Computed values

Crystal & System & Method & Remark & Bond dissociation energy at 0 K [eV] \\
\hline
gas-phase dissociation AlMe(SH) → AlMe + SH & - & r2SCAN-D4//ωB97X-D3(BJ) & not checked against measurements & 2.85 \\
the gas-phase dissociation SbH2Me → SbH2 + CH3 & - & CCSD(T)//ωB97X-D3(BJ) & not checked against measurements & 2.36 \\
reaction W(C$_2$H$_4$)(CO)$_5$(g) → W(C$_2$H$_4$)(CO)$_4$(g) + CO(g) & - & ωB97M-V//ωB97X-D3(BJ) & not checked against measurements & 1.53 \\
the gas-phase dissociation HfCpH3 → HfH3 + Cp & - & r2SCAN-D4//ωB97X-D3(BJ) & not checked against measurements & 4.78 \\
the gas-phase dissociation pyrazine → C4H3N2 (SMILES [c]1cnccn1) + H & - & ωB97M-V//ωB97X-D3(BJ) & not checked against measurements & 4.62 \\
gas-phase dissociation GaMe(SH) → GaMe + SH & - & r2SCAN-D4//ωB97X-D3(BJ) & not checked against measurements & 2.24 \\
the gas-phase dissociation SeH(CF3) → SeH + CF3 & - & r2SCAN-D4//ωB97X-D3(BJ) & not checked against measurements & 2.59 \\
gas-phase dissociation iBu → Me2C=CH2 + H & parent molecule: isobutyl radical & B2GP-PLYP-D3(BJ)//ωB97X-D3(BJ) & not checked against measurements & 1.23 \\